Computed values

With DFT-HSE06, we obtain for LiCdGaTe3 in C2221 an enthalpy of formation of -0.69 eV per atom. With DFT-HSE06, we obtain for Br2CsI2Tl in Pnna, no. 52 a theoretical direct gap E_g^dir of 2.71 eV, a crystallographic density D_x of 3.99 g/cm³ and a decomposition energy ΔE_d (compound minus competing phases) of 0 meV/atom. With r²SCAN+U, we obtain for Ca3Mn2O14Si4 in C2/c, no. 15 a modulus of elasticity in shear of 39 GPa and a Young's modulus of elasticity of 102 GPa. Calculations on ordered BeTe0.5Se0.5 in I-42d, no. 122 with r²SCAN+rVV10 yield a volume per atom of 19.6 A^3/atom. With DFT-r2SCAN, we obtain for BC3N in P3m1 a volume per atom of 8.1 A^3/atom. Calculations on ClIrLa in R-3m, no. 166 with r²SCAN+rVV10 yield a crystallographic density D_x of 7.81 g/cm³, a decomposition energy ΔE_d (compound minus competing phases) of 44 meV/atom and an atomization energy per atom of 6.06 eV per atom. Calculations on Co3Ru in P-6m2, no. 187 with DFT-r2SCAN yield a modulus of elasticity in shear of 112 GPa and a Young's modulus of elasticity of 292 GPa. Calculations on BaIn2Se5Sr in Pbca, no. 61 with DFT-r2SCAN yield a net magnetization of 0.00 μ_B/atom.